[r²SCAN+rVV10] LaCl₃(10-10) facet, top La atom (originally bonded to 8 Cl) carrying 2 hfac (the surface has 2 Cl fewer), 1.96 nm² cell: Bader charge of the La atom = 2.22 e, total Bader charge of the ligands = -1.58 e, outward displacement of the La atom = 0.16 Å, length of the La atom's shortest bond to the surface = 2.92 Å, number of the La atom's remaining bonds to the surface = 6